First-principles data

When a PbZrₓTi₁₋ₓO₃ (x = 0.25)/KₓAg₁₋ₓNbO₃ (x = 0.5) heterostructure, coherently strained to (001)-oriented SrTiO₃ is calculated with a dielectric-dependent hybrid + SOC, the hole barrier from the first layer into the second layer is 0.613 eV, the calculated Eg(first layer) is 2.437 eV and the calculated Eg(second layer) is 2.588 eV.

We ran a dielectric-dependent hybrid + SOC on LaAlO3/BiAlO3 on LaAlO3(001) and found that its hole barrier from the first layer into the second layer is -0.998 eV, its calculated Eg(first layer) is 5.680 eV and its calculated Eg(second layer) is 2.917 eV.